Computed values

Calculations on rhombohedral Y4Rh2Cu intermetallic in R-3m with DFT (r2SCAN) yield an energy width ΔE of the hyperbolic window of 0.00 eV and an average interband dielectric loss factor ε″ over the 800–2500 nm band of 26.

Calculations on Sc5TaRu6 in Cmmm with DFT (r2SCAN) yield a reflectance at 450 nm of 45 %, a reflectance at 550 nm of 47 %, a reflectance at 633 nm of 44 % and a reflectance at 650 nm of 42 %.

With r²SCAN+rVV10, we obtain for monoclinic C13H10Br2N2O in C2/c a C 2p PDOS per atom integrated over occupied states of 2.7, an occupied C 2p band centre relative to the VBM of -5.04 eV, a H 1s PDOS per atom integrated over occupied states of 0.7, an occupied H 1s band centre relative to the VBM of -6.41 eV, an O 2p PDOS per atom integrated over occupied states of 4.7 and an occupied O 2p band centre relative to the VBM of -3.56 eV.

Calculations on C8H12Br2O4 in P21/c with r²SCAN+rVV10 yield a C 2p PDOS per atom integrated over occupied states of 2.7, an occupied C 2p band centre relative to the VBM of -4.54 eV, a H 1s PDOS per atom integrated over occupied states of 0.7, an occupied H 1s band centre relative to the VBM of -4.62 eV, an O 2p PDOS per atom integrated over occupied states of 4.4 and an occupied O 2p band centre relative to the VBM of -3.28 eV.

With DFT (r2SCAN), we obtain for tetragonal zinc antimonite in P4_2/mbc an O 2p PDOS per atom integrated over occupied states of 5.1 and an occupied O 2p band centre relative to the VBM of -3.06 eV.

Calculations on orthorhombic Fe4Ba2CP3 in Amm2 with DFT (r2SCAN) yield a P 3p PDOS per atom integrated over occupied states of 4.2 and an occupied P 3p band center relative to the Fermi level of -3.99 eV.

With r²SCAN+rVV10, we obtain for C11H11BrN2O2 in P21 an energy spacing of the two uppermost valence bands of 0.00 eV.

Calculations on orthorhombic silver bismuth oxide (Ag4Bi2O5) in Pnna with DFT (r2SCAN) yield an Ag 4d PDOS per atom integrated over occupied states of 9.7, an occupied Ag 4d band centre relative to the VBM of -2.99 eV, a Bi 6s PDOS per atom integrated over occupied states of 1.6, an occupied Bi 6s band centre relative to the VBM of -8.84 eV, a Bi 6p PDOS per atom integrated over occupied states of 1.5 and an occupied Bi 6p band centre relative to the VBM of -3.77 eV.

With DFT (r2SCAN), we obtain for orthorhombic VRh2 intermetallic in Pnma a reflectance at 450 nm of 66 %, a reflectance at 550 nm of 64 %, a reflectance at 633 nm of 64 % and a reflectance at 650 nm of 64 %.

With r²SCAN+U+rVV10, we obtain for KNaWBr6 in P-31c a saturation magnetization of 0.079 T.

With DFT (r2SCAN), we obtain for Li2EuMg2Ge2 in R-3m an E_form of -0.51 eV per atom.

Calculations on tetragonal scandium ruthenium iridium silicide (Sc2RuIr3Si4) in P-4m2 with DFT (r2SCAN) (remark: metallic, and in good metals electrons carry most of the heat) yield a B/G of 4.73, a compressional wave velocity of 5.21 km/s, a transverse sound velocity of 2.12 km/s, a mean sound velocity v_m of 2.40 km/s, a Debye characteristic temperature of 284 K and a minimum lattice thermal conductivity of 0.83 W m⁻¹ K⁻¹.

Calculations on monoclinic SrPtP2O8 in C2/c with DFT (r2SCAN) yield a Pt 5d PDOS per atom integrated over occupied states of 7.6, an occupied Pt 5d band centre relative to the VBM of -3.87 eV, a P 3p PDOS per atom integrated over occupied states of 1.1, an occupied P 3p band centre relative to the VBM of -5.85 eV, an O 2p PDOS per atom integrated over occupied states of 5.0 and an occupied O 2p band centre relative to the VBM of -3.78 eV.

Calculations on hexagonal Sn3PdIrRhLa3 in P-6 with DFT (r2SCAN) yield a PDOS(E_F) of tin 5p orbitals per eV per atom of Sn of 0.50.

With DFT (r2SCAN), we obtain for monoclinic calcium zirconium niobium nitride (Ca3Zr2NbN6) in C2/m an elastic modulus c46 of 7.7 GPa.

With DFT (r2SCAN), we obtain for LaScPt2Ga2 in P-3m1 a N(E_F) including spin-orbit coupling of 0.54 per eV per atom.